According to harmonic transition-state theory on optB88-vdW//rev-vdW-DF2, the loss of one H atom from adsorbed NH3 to the Mo(110) surface, leaving NH2* and H*, at a CO precoverage of 12.5 per nm² (1.12 nm² cell) (remark: the same calculation in rev-vdW-DF2 missed its lab check on clean surfaces' barriers) has a log10 k_fwd (s⁻¹) at 200 °C of 1.5, a log10 k_fwd (s⁻¹) at 300 °C of 3.5 and a log10 k_fwd (s⁻¹) at 400 °C of 4.9.
According to harmonic transition-state theory on RPBE//rev-vdW-DF2, the detachment of trimethylenemethane from Ru(tmm)(CO)2 to form Ru(CO)2 on Ru(0001) (reactant and both products adsorbed) (tmm: trimethylenemethane) (remark: the saddle has no imaginary mode on a rigid slab) has a log10 k_fwd (s⁻¹) at 200 °C of 3.7, a log10 k_fwd (s⁻¹) at 300 °C of 5.3, a log10 k_fwd (s⁻¹) at 400 °C of 6.4 and a log10 of the backward rate constant in site⁻¹ s⁻¹ at 300 °C and unit coverages of 5.1.
According to harmonic transition-state theory on RPBE//rev-vdW-DF2, the reaction CF3C(O)CC(O)CF2O* → CF3C(O)CC(O)CFO* + F* on Cu(111) has a log10 k_fwd (s⁻¹) at 200 °C of 8.7, a log10 k_fwd (s⁻¹) at 300 °C of 9.4, a log10 k_fwd (s⁻¹) at 400 °C of 9.9 and a log10 of the backward rate constant in site⁻¹ s⁻¹ at 300 °C and unit coverages of 2.8.
According to harmonic transition-state theory on RPBE//rev-vdW-DF2, CF2C(O)CC(CF3)O* dissociation into CC(CF3)O* and CF2CO* on Rh(211) has a log10 k_fwd (s⁻¹) at 200 °C of 2.2, a log10 k_fwd (s⁻¹) at 300 °C of 4.1, a log10 k_fwd (s⁻¹) at 400 °C of 5.5 and a log10 of the backward rate constant in site⁻¹ s⁻¹ at 300 °C and unit coverages of -0.8.
According to harmonic transition-state theory on r2SCAN+rVV10//rev-vdW-DF2, IrH(PF3)4* dissociation into IrH(PF3)3* and PF3* on the Al/Ir-terminated IrAl(110) surface (remark: the same calculation in rev-vdW-DF2 missed its lab check on barriers; a lower path, on which other bonds change too, may exist) has a log10 k_fwd (s⁻¹) at 200 °C of 4.6, a log10 k_fwd (s⁻¹) at 300 °C of 5.9, a log10 k_fwd (s⁻¹) at 400 °C of 6.8, a log10 of the backward rate constant in site⁻¹ s⁻¹ at 300 °C and unit coverages of -26.8 and a log10 of the probability of reaction per surface impingement from the gas at 300 °C of -6.1.
According to harmonic transition-state theory on RPBE//rev-vdW-DF2, *Ti(N(CH3)2)2Cl2 + *AlI2 → *Ti(N(CH3)2)2Cl + *AlClI2 on γ-TiAl(110) (Al-terminated) (remark: a lower minimum lies just before the saddle) has a log10 of the forward rate constant in s⁻¹ at 200 °C, per site at unit coverages of 8.4, a log10 of the forward rate constant in s⁻¹ at 300 °C, per site at unit coverages of 9.2 and a log10 of the forward rate constant in s⁻¹ at 400 °C, per site at unit coverages of 9.8.
At the harmonic transition-state theory on optB88-vdW//rev-vdW-DF2 level, the reaction CH4* → CH3* + H* on Si-terminated CoSi2(111) (remark: the same calculation in rev-vdW-DF2 missed its lab check on barriers; the barrier may be too low, as DFT didn't follow the whole path) shows a log10 k_fwd (s⁻¹) at 200 °C of -4.3, a log10 k_fwd (s⁻¹) at 300 °C of -2.0, a log10 k_fwd (s⁻¹) at 400 °C of -0.3, a log10 of the backward rate constant in site⁻¹ s⁻¹ at 300 °C and unit coverages of 0.2 and a log10 of the probability of reaction per surface impingement from the gas at 300 °C of -12.7.
At the harmonic transition-state theory on rev-vdW-DF2 level, the elementary step CCCC(C)O* + * → CCCCC* + O* on θ-CuAl2(001) with Al termination (remark: this method missed its lab check on barriers; the surface itself rearranges) shows a log10 k_fwd (s⁻¹) at 200 °C of 6.4, a log10 k_fwd (s⁻¹) at 300 °C of 7.6, a log10 k_fwd (s⁻¹) at 400 °C of 8.5 and a log10 of the backward rate constant in site⁻¹ s⁻¹ at 300 °C and unit coverages of -5.7.
At the harmonic transition-state theory on optB88-vdW//rev-vdW-DF2 level, CHNH2(ads) → CNH2(ads) + H(ads) on Al-terminated RuAl(100) (remark: the same calculation in rev-vdW-DF2 missed its lab check on barriers) shows a log10 k_fwd (s⁻¹) at 200 °C of 3.1, a log10 k_fwd (s⁻¹) at 300 °C of 4.8, a log10 k_fwd (s⁻¹) at 400 °C of 6.1 and a log10 of the backward rate constant in site⁻¹ s⁻¹ at 300 °C and unit coverages of 8.0.
At the harmonic transition-state theory on r2SCAN+rVV10//rev-vdW-DF2 level, the reaction Ti(NH3)I* → Ti(NH2)I* + H* on N/Ti-terminated TiN(100) (remark: the same calculation in rev-vdW-DF2 missed its lab check on barriers) shows a log10 k_fwd (s⁻¹) at 200 °C of 7.5, a log10 k_fwd (s⁻¹) at 300 °C of 8.2, a log10 k_fwd (s⁻¹) at 400 °C of 8.8 and a log10 of the backward rate constant in site⁻¹ s⁻¹ at 300 °C and unit coverages of -0.3.
At the harmonic transition-state theory on optB88-vdW//rev-vdW-DF2 level, splitting of chemisorbed SiF3CH3 into adsorbed SiF2CH3 and a fluorine adatom on Si-terminated WSi2(112) with the tetragonal structure (remark: the same calculation in rev-vdW-DF2 missed its lab check on barriers) shows a log10 k_fwd (s⁻¹) at 200 °C of 1.3, a log10 k_fwd (s⁻¹) at 300 °C of 3.2, a log10 k_fwd (s⁻¹) at 400 °C of 4.5, a log10 of the backward rate constant in site⁻¹ s⁻¹ at 300 °C and unit coverages of -3.7 and a log10 of the probability of reaction per surface impingement from the gas at 300 °C of -9.3.
At the harmonic transition-state theory on optB88-vdW//rev-vdW-DF2 level, the surface reaction MoO(NH)(OH)Cl(ads) → MoO(NH)Cl(ads) + OH(ads) on Mo/N-terminated β-Mo2N(001) (remark: the same calculation in rev-vdW-DF2 missed its lab check on barriers) shows a log10 k_fwd (s⁻¹) at 200 °C of 3.3, a log10 k_fwd (s⁻¹) at 300 °C of 5.0, a log10 k_fwd (s⁻¹) at 400 °C of 6.2 and a log10 of the backward rate constant in site⁻¹ s⁻¹ at 300 °C and unit coverages of 12.0.
At the harmonic transition-state theory on RPBE//rev-vdW-DF2 level, the reaction SiH2I* → SiH2* + I* on Si-terminated PtSi(011) (axes b < a < c) shows a log10 k_fwd (s⁻¹) at 200 °C of 7.3, a log10 k_fwd (s⁻¹) at 300 °C of 8.2, a log10 k_fwd (s⁻¹) at 400 °C of 8.9 and a log10 of the backward rate constant in site⁻¹ s⁻¹ at 300 °C and unit coverages of 7.0.
At the harmonic transition-state theory on rev-vdW-DF2 level, *CH3CHCH2 → *CH3CCH2 + *H over Co(0001) (remark: this method missed its lab check on barriers) shows a log10 k_fwd (s⁻¹) at 200 °C of 8.9, a log10 k_fwd (s⁻¹) at 300 °C of 9.6, a log10 k_fwd (s⁻¹) at 400 °C of 10.2, a log10 of the backward rate constant in site⁻¹ s⁻¹ at 300 °C and unit coverages of 9.2 and a log10 of the probability of reaction per surface impingement from the gas at 300 °C of 0.0.
At the harmonic transition-state theory on rev-vdW-DF2 level, the reaction H2* → 2 H* on Ir(111) precovered with 15.5 Zn per nm² (1.03 nm² cell) (remark: this method missed its lab check on clean surfaces' barriers; only an estimate, as no saddle converged) shows a log10 k_fwd (s⁻¹) at 200 °C of -4.3, a log10 k_fwd (s⁻¹) at 300 °C of -1.9, a log10 k_fwd (s⁻¹) at 400 °C of -0.1, a log10 of the backward rate constant in site⁻¹ s⁻¹ at 300 °C and unit coverages of 7.9 and a log10 of the probability of reaction per surface impingement from the gas at 300 °C of -13.1.
According to harmonic transition-state theory on RPBE//rev-vdW-DF2, the reaction TaHCp2* → TaH(Cp)* + (Cp)* on Si-terminated TaSi2(10-12) (remark: the barrier may be far too high, as the path may not begin at the reactant's lowest pose) has a log10 k_fwd (s⁻¹) at 200 °C of 0.5, a log10 k_fwd (s⁻¹) at 300 °C of 2.6, a log10 k_fwd (s⁻¹) at 400 °C of 4.1 and a log10 of the backward rate constant in site⁻¹ s⁻¹ at 300 °C and unit coverages of -6.8.
According to harmonic transition-state theory on rev-vdW-DF2, AlF2(ads) → AlF(ads) + F(ads) on Al-terminated Al3Ta(110) (remark: this method missed its lab check on barriers) has a log10 k_fwd (s⁻¹) at 200 °C of 6.2, a log10 k_fwd (s⁻¹) at 300 °C of 7.5, a log10 k_fwd (s⁻¹) at 400 °C of 8.3 and a log10 of the backward rate constant in site⁻¹ s⁻¹ at 300 °C and unit coverages of 12.8.
At the harmonic transition-state theory on r2SCAN+rVV10//rev-vdW-DF2 level, splitting of chemisorbed CH2C into adsorbed CHC and a hydrogen adatom on Si-terminated MoSi2(112) with the tetragonal structure (remark: the same calculation in rev-vdW-DF2 missed its lab check on barriers; the surface itself rearranges) shows a log10 k_fwd (s⁻¹) at 200 °C of -2.1, a log10 k_fwd (s⁻¹) at 300 °C of 0.6 and a log10 k_fwd (s⁻¹) at 400 °C of 2.5.
According to harmonic transition-state theory on optB88-vdW//rev-vdW-DF2, the reaction H2* + F* → HF* + H* on Si-terminated Mo3Si(110) (remark: the same calculation in rev-vdW-DF2 missed its lab check on barriers) has a log10 of the forward rate constant in s⁻¹ at 200 °C, per site at unit coverages of -0.4, a log10 of the forward rate constant in s⁻¹ at 300 °C, per site at unit coverages of 2.2, a log10 of the forward rate constant in s⁻¹ at 400 °C, per site at unit coverages of 4.0 and a log10 of the backward rate constant in site⁻¹ s⁻¹ at 300 °C and unit coverages of 13.1.
At the harmonic transition-state theory on RPBE//rev-vdW-DF2 level, cyclo[C(CH2CH3)(SiH3)CHCHCHCH]* + * → cyclo[C(CH2CH3)(SiH2)CHCHCHCH]* + H* on NiSi(111) (Ni/Si-terminated) (remark: no saddle, as the path falls straight to the products) shows a log10 k_fwd (s⁻¹) at 200 °C of 12.5, a log10 k_fwd (s⁻¹) at 300 °C of 12.5, a log10 k_fwd (s⁻¹) at 400 °C of 12.6, a log10 of the backward rate constant in site⁻¹ s⁻¹ at 300 °C and unit coverages of 5.6 and a log10 of the probability of reaction per surface impingement from the gas at 300 °C of -6.1.
At the harmonic transition-state theory on r2SCAN+rVV10//rev-vdW-DF2 level, the reaction Ti(Cp)* → Ti(cyclo[CCHCHCHCH])* + H* on Al-terminated Al3Ti(110) (remark: the same calculation in rev-vdW-DF2 missed its lab check on barriers) shows a log10 k_fwd (s⁻¹) at 200 °C of -6.8, a log10 k_fwd (s⁻¹) at 300 °C of -3.5, a log10 k_fwd (s⁻¹) at 400 °C of -1.1 and a log10 of the backward rate constant in site⁻¹ s⁻¹ at 300 °C and unit coverages of 2.7.
At the harmonic transition-state theory on optB88-vdW//rev-vdW-DF2 level, Al–Cl scission in adsorbed Al(CH3CH(CH2)CH3)2Cl yielding surface-bound Al(CH3CH(CH2)CH3)2 and Cl fragments on Al/Ni-terminated NiAl(110) (remark: the same calculation in rev-vdW-DF2 missed its lab check on barriers; the saddle has no imaginary mode on a rigid slab) shows a log10 k_fwd (s⁻¹) at 200 °C of 9.3, a log10 k_fwd (s⁻¹) at 300 °C of 9.9, a log10 k_fwd (s⁻¹) at 400 °C of 10.4, a log10 of the backward rate constant in site⁻¹ s⁻¹ at 300 °C and unit coverages of 11.3 and a log10 of the probability of reaction per surface impingement from the gas at 300 °C of 0.0.
At the harmonic transition-state theory on RPBE//rev-vdW-DF2 level, the reaction SiBr2Cl* → SiBrCl* + Br* on Si-terminated C49-TiSi2(021) (axes a < c < b) shows a log10 k_fwd (s⁻¹) at 200 °C of 7.1, a log10 k_fwd (s⁻¹) at 300 °C of 8.1, a log10 k_fwd (s⁻¹) at 400 °C of 8.8 and a log10 of the backward rate constant in site⁻¹ s⁻¹ at 300 °C and unit coverages of 2.6.
According to harmonic transition-state theory on optB88-vdW//rev-vdW-DF2, SiHOH(ads) → SiOH(ads) + H(ads) on Si-terminated Mo5Si3(110) (remark: the same calculation in rev-vdW-DF2 missed its lab check on barriers; the barrier may be too low, as DFT didn't follow the whole path) has a log10 k_fwd (s⁻¹) at 200 °C of 7.0, a log10 k_fwd (s⁻¹) at 300 °C of 8.0, a log10 k_fwd (s⁻¹) at 400 °C of 8.7 and a log10 of the backward rate constant in site⁻¹ s⁻¹ at 300 °C and unit coverages of 5.8.
At the harmonic transition-state theory on rev-vdW-DF2 level, the reaction W(C2H5)* → W* + C2H5* on W(110) (remark: this method missed its lab check on barriers) shows a log10 k_fwd (s⁻¹) at 200 °C of 9.0, a log10 k_fwd (s⁻¹) at 300 °C of 9.7, a log10 k_fwd (s⁻¹) at 400 °C of 10.1 and a log10 of the backward rate constant in site⁻¹ s⁻¹ at 300 °C and unit coverages of 7.7.
At the harmonic transition-state theory on RPBE//rev-vdW-DF2 level, the step Al(acac)I_ads → Al(acac)_ads + I_ads on the Al/Rh-terminated RhAl(110) slab (acac: acetylacetonate) (remark: a pose with a barely broken bond is lower; an earlier saddle may be higher) shows a log10 k_fwd (s⁻¹) at 200 °C of 13.0, a log10 k_fwd (s⁻¹) at 300 °C of 13.1 and a log10 k_fwd (s⁻¹) at 400 °C of 13.1.
At the harmonic transition-state theory on optB88-vdW//rev-vdW-DF2 level, the reaction Ni(dmap)2* → Ni(CH3N(CH3)CHCH(CH3)O)(dmap)* + H* on Si-terminated NiSi2(111) (dmap: 1-dimethylamino-2-propoxide) (remark: the same calculation in rev-vdW-DF2 missed its lab check on barriers) shows a log10 k_fwd (s⁻¹) at 200 °C of -6.4, a log10 k_fwd (s⁻¹) at 300 °C of -3.0, a log10 k_fwd (s⁻¹) at 400 °C of -0.6, a log10 of the backward rate constant in site⁻¹ s⁻¹ at 300 °C and unit coverages of -17.2 and a log10 of the probability of reaction per surface impingement from the gas at 300 °C of -7.4.